Formula & Symmetry & System & Theory & Remark & Result \\
\hline
trigonal NNb2 & P-31m & vacancy-mediated Cu diffusion, substitutional on the Nb site, paired with V_Nb & optB86b-vdW on r²SCAN geometries & the same calculation in r2SCAN missed its lab check & Q at fixed vacancy concentration 2.58 eV \\
wurtzite ZnO & P63mc & vacancy of O, charge +1, spin 1/2, about C3v symmetry, nucleus: Zn with 4 O at 1.96 to 2.00 Å, 3.17 Å from the atom with the most spin, mean of 6 alike & hybrid DFT (HSE06) & this charge is never the stable one & eQV_zz/h (⁶⁷Zn) 4.36 MHz; η_Q 0.74; site spin magnetisation (Voronoi-cell integration) 0.002 electrons; site-projected net spin of p character (PAW sphere) 0.001 electrons; d contribution to the site's PAW-sphere spin magnetisation 0.001 electrons \\
anatase O2Ti & I4_1/amd & Al–F complex (Al_Ti–F_O), charge 0, atom: Al with 5 O at 1.85 to 1.90 Å and 1 F at 1.91 Å, part of the defect & DFT (r2SCAN) & - & ground-state Bader charge of Al 2.53 e \\
gas-phase reaction Sn(NEtMe)4 → Sn(NHMe)(NEtMe)3 + C2H4 & - & - & transition-state theory on ωB97M-V//PBE0-D3(BJ) & not checked against measurements & base-10 logarithm of the high-pressure limiting rate constant (in s⁻¹) at 200 °C -16.2; base-10 logarithm of the high-pressure limiting rate constant (in s⁻¹) at 300 °C -11.0; base-10 logarithm of the high-pressure limiting rate constant (in s⁻¹) at 400 °C -7.4 \\
a-SiO2 surface at a coverage of 4.1 OH/nm² & - & band of the Si-O stretch of OH bonded to Si (mixed with the motion of the slab's own bonds; the lower in wavenumber of 2 such; one mode per cell) at the reacting site before the step O-H* + Si2Cl6 → O-Si(SiCl3)Cl2* + HCl (SiCl3 = trichlorosilyl), computational cell 1.5 nm² in area & rev-vdW-DF2 & one small patch, and a learned potential made the glass & d_avg of the bonds involved in the stretching mode 1.649 Å \\
Ni3Si & Pm-3m & interstitial Ni & DFT (PBEsol) & the same calculation in r2SCAN missed its lab check on diffusion in compounds & migration barrier E_m 0.23 eV; Q (formation plus migration), stoichiometric crystal at 300 °C 3.81 eV \\
junction of two bcc Mo(110) electrodes separated by O at 10.7 atoms per nm² & - & layers listed bottom to top, close-packed directions aligned & RPBE & the same calculation in r2SCAN missed its lab check; an idealized interface & work of separation at the weakest cut 1.11 J/m^2 \\
thermal ALD of TiAl on Al-terminated γ-TiAl(110) from TiCpCl3, then Al(CH3)3 & - & doses: 10 Pa for 2 s then 100 Pa for 10 s, with 5 s purges & a mean-field microkinetic model on RPBE//rev-vdW-DF2 (worse than guessing on published processes) & this model missed its lab check; the model has no sink for the precursor's carbon, so any that stays limits growth; no growth of TiAl, with solid C favoured; that may be false, as this functional puts deposition too far uphill; the co-reactant alone keeps depositing its own metal; not yet steady & net areal density of Al atoms added per cycle at 300 °C 0.32 atoms/nm²; net areal density of Ti atoms added per cycle at 300 °C 0.00 atoms/nm² \\